First-principles data

| Crystal | Symmetry | Theory | Density [g/cc] | Cohesive energy of the solid [eV/atom] | lab value |
|---|---|---|---|---|---|
| rhombohedral Ba3 Ge2 O4 Te3 | R3m | r²SCAN | 5.24 | 4.69 | density = 5.366 g/cm³ (trigonal, calculated from lattice parameters, X-ray) |